First-principles data

According to PBEsol on HSE06 geometries, an O vacancy (charge 0; 1.4 Å into the amorphous SiO2 from the interface; nearest its centre are Si at 1.3 Å, Si at 1.4 Å and O at 2.4 Å) in a stack of (001)Si/SiO2 structure (remark: atoms' shifts narrowly missed their lab check; one small model of the interface) has an initial-state shift in the 2p binding energy of one silicon atom caused by the defect centered 3.9 Å away of 0.12 eV and an initial-state shift in the 2p binding energy of one silicon atom caused by the defect centered 4.0 Å away of 0.01 eV.